{"formula": "Zn4AuPtLa2", "sg": "Amm2, orthorhombic", "case": "neutral Pt_La center (next to 3 Au and 10 Zn), 32-atom cell", "xc": "DFT-r2SCAN", "average outward displacement of the defect's nearest neighbors [angstrom]": -0.191, "largest host-atom relaxation distance [angstrom]": 0.569}
{"formula": "Eu2PI", "sg": "R-3m", "case": "neutral I vacancy, 28-atom cell", "xc": "DFT-PBEsol", "average outward displacement of the defect's nearest neighbors [angstrom]": -0.026, "largest host-atom relaxation distance [angstrom]": 0.033}
{"formula": "post-perovskite NaZnF3", "sg": "Cmcm", "case": "neutral Zn-on-Na antisite, 30-atom cell", "xc": "DFT-r2SCAN", "average outward displacement of the defect's nearest neighbors [angstrom]": 0.014, "largest host-atom relaxation distance [angstrom]": 0.097}
{"formula": "alpha-VBiPbO5", "case": "neutral v_V center, 32-atom cell", "xc": "DFT-HSE06", "average outward displacement of the defect's nearest neighbors [angstrom]": 0.533, "largest host-atom relaxation distance [angstrom]": 1.129}